Simulation summary

Crystal; Symmetry; Case; Method; Remark; Result
YMoO3; Pnma; (001) surface, 10.4 Å film; DFT (LDA); "not the ground state; doubtful: it includes the strain energy of another functional's geometry"; E_surf 1.9 J/m²
CuAu-type NbIr; -; Na_Nb, 1 out of 16; DFT-r2SCAN; -; density of states N(E) averaged over approximately EF ± 0.4 eV 0.815 states/eV per atom
SrRuIrO6; P312; neutral Kr interstitial, 27-atom cell, from the pure elements; SevenNet-l3i5 (machine-learned potential); -; E_f 5.2 eV
(110) Ta5Fe surface; P4/mmm; t_film = 6.7 Å; HISS; -; calculated bandgap 0.0 eV
(010) ordered InP0.4As0.4Sb0.2 surface; Cm; t_film = 6.5 Å; PBEsol+D3; -; electron affinity χ 4.4 eV
In2Ga3P4Sb; P1; neutral In vacancy (site 1 of 2), 30-atom cell; DFT-HSE06; doubtful; net magnetic moment of the simulation cell (spin only) 1 μ_B
AsSeCl; C2/m; neutral V_Se, 36-atom supercell, elemental reference states; PET-OMAD-S+D3(BJ) (machine-learned potential); -; E_f 1.4 eV
Ca3Ni2Sn4; C2/m; (010) surface, 4.6 Å film; BEEF-vdW; -; work function φ 3.8 eV
V2WMoS8; P3m1; neutral Mo-on-V antisite (site 1 of 2), 36-atom cell, from the pure elements; HSE06+D3(BJ); doubtful: it includes the strain energy of another functional's geometry; E_f 0.7 eV
(110) Ti4VPd3 surface; P4/mmm; t_film = 10.2 Å; DFT-r2SCAN; doubtful; "density of states N(E) averaged over approximately EF ± 0.2 eV 0.931 states/eV per atom; spin polarization P close to the Fermi level 7.83 %; highest spin magnetic moment among all atomic sites 2.223 μ_B"
Mg2GeO4; R-3; neutral V_Mg (site 1 of 2), 42 atoms per supercell; DFT (LDA); -; "net magnetic moment of the simulation cell (spin only) 2 μ_B; highest spin magnetic moment among all atomic sites 0.526 μ_B"
(110) cubic BAs surface; F-43m; t_film = 16.9 Å; DFT-PBEsol; -; ionization potential (IP) 5.1 eV
Sr2InSn; Fm-3m; -; r2SCAN+SOC; -; density of states N(E) averaged over approximately EF ± 0.4 eV 0.553 states/eV per atom
FeCo4; P-3m1; -; EAM (force field); -; K0 175 GPa
(10-10) Ca2Mg3Ag surface; P6_3/mmc; t_film = 15.8 Å; DFT-PBEsol; -; work function φ 3.2 eV
Mg2FeGa3; Cmcm; -; DFT-r2SCAN; -; "density of states N(E) averaged over approximately EF ± 0.4 eV 0.334 states/eV per atom; spin polarization P close to the Fermi level -10.10 %; highest spin magnetic moment among all atomic sites 2.471 μ_B"
RhAl3; P4_2/mnm; neutral V_Rh, Rh-rich environment, 32 atoms per supercell; DFT-r2SCAN; -; E_f 2.8 eV
TiIrCoAl; F-43m; Fe_Ir, 1 out of 8; BEEF-vdW; -; "density of states N(E) averaged over approximately EF ± 0.4 eV 0.424 states/eV per atom; net magnetic moment of the simulation cell (spin only) 7.001 μ_B; highest spin magnetic moment among all atomic sites 0.906 μ_B"
ScHf2NiCu2Al3; Amm2; -; DFT (LDA); -; density of states N(E) averaged over approximately EF ± 0.4 eV 0.626 states/eV per atom
naquite (FeSi); -; Ti_Fe, with 6.25% titanium; DFT-r2SCAN; -; "cell parameter a 4.457 Å; average bond length at the dopant site (13 nearest neighbors) 2.593 Å; ΔV/V (per-atom volumes) 3.726 %"
(100) V4NiGa surface; Cmmm; t_film = 7.8 Å; PBEsol+DMFT; -; "maximum dynamically screened moment of a d shell in the paramagnetic state 0.474 μ_B; maximum short-time (τ = 0) d-shell moment 2.028 μ_B; mass enhancement factor 1.365"
W3PN2; P-62c; -; DFT-PBEsol; -; atomic volume 12 Å3/atom
(11-20) BaSnO3 surface; R-3; t_film = 5.7 Å; DFT-r2SCAN; -; E_surf 0.7 J/m²
(110) ordered Sc0.5In0.25Al0.25N surface; P4mm; t_film = 4.5 Å; DFT-HSE06; -; calculated bandgap 2.4 eV
(100) ordered In0.2Ga0.8Sb surface; I-4; t_film = 9.8 Å; DFT-r2SCAN; -; E_surf 0.7 J/m²
β-MgMoO4; C2/m; In substituting for Mg (site 1 of 2), 1 in 4; DFT-r2SCAN; -; "cell parameter a 10.35 Å; lattice parameter b 9.421 Å; unit-cell edge length c 7.127 Å; average bond length at the dopant site (6 nearest neighbors) 2.141 Å; ΔV/V (per-atom volumes) 3.221 %"
UOs2Si2; Fmmm; -; DFT-r2SCAN; -; "density of states N(E) averaged over approximately EF ± 0.4 eV 0.586 states/eV per atom; highest spin magnetic moment among all atomic sites 2.139 μ_B"
Mg3Hg2Se5; I-4m2; (100) surface, 8.5 Å film; BLYP+D3(BJ); -; ionization potential (IP) 5.4 eV
Co3Si3Ge; Cm; -; SevenNet-0 (machine-learned potential); -; "shear modulus (VRH average) 45.08 GPa; Young's modulus (Voigt–Reuss–Hill average) 123.3 GPa; highest Γ-point phonon frequency of the simulation cell 371.8 cm^-1; Poisson's ratio (Voigt–Reuss–Hill average) 0.367; isotropic aggregate VP 5.950 km s⁻¹; shear sound speed (polycrystalline) 2.725 km s⁻¹"
PtBi2Se; R-3m; -; optB86b-vdW; doubtful: it includes the strain energy of another functional's geometry; E_form -0.2 eV per atom
BaAuIn2Si; I4mm; -; DFT-PBEsol; without LO-TO splitting; maximum zone-center phonon frequency (no LO-TO splitting) 303 cm^-1
SC16 GaAs; -; N_As, 1 out of 16; PET-OMat-S (machine-learned potential); -; ΔE_sub 1.0 eV